1. diamond cubic Si (Fd-3m), Ge on Si's site next to interstitial Si, net spin 0 μB at charge +2 and 1 μB at charge +1: HISS (remark: one charge is never the lowest (negative U); such values missed their lab check) vertical emission energy if radiative (electron capture at charge +2) 0.29 eV, vertical photoionization energy (electron release from charge +1) 0.99 eV, vertical emission energy if radiative (hole capture at charge +1) 0.43 eV, vertical photoionization energy (hole release from charge +2) 1.13 eV
2. rutile SnO2 (P42/mnm), Au on Sn's site, net spin 0 μB at charge +1 and 1 μB at charge 0: HISS (remark: such values missed their lab check) vertical emission energy if radiative (electron capture at charge +1) 0.39 eV, vertical photoionization energy (electron release from charge 0) 2.99 eV, vertical emission energy if radiative (hole capture at charge 0) 1.06 eV, vertical photoionization energy (hole release from charge +1) 3.66 eV
3. cubic gallium arsenide, Au incorporated on the Ga sublattice (Au(Ga)), total magnetic moment 1 μB for q = -1 and 0 μB for q = -2: DD-r2SCAN (remark: such values missed their lab check) vertical emission energy if radiative (electron capture at charge -1) 0.46 eV, vertical photoionization energy (electron release from charge -2) 0.69 eV, vertical emission energy if radiative (hole capture at charge -2) 0.66 eV, vertical photoionization energy (hole release from charge -1) 0.89 eV
4. cubic aluminum arsenide, Ti incorporated on the Al sublattice (Ti(Al)), total magnetic moment 1 μB for q = 0 and 2 μB for q = -1: DFT-HSE06 (remark: such energies were too low in their lab check) vertical emission energy if radiative (electron capture at charge 0) 0.27 eV, vertical photoionization energy (electron release from charge -1) 0.54 eV, vertical emission energy if radiative (hole capture at charge -1) 1.55 eV, vertical photoionization energy (hole release from charge 0) 1.81 eV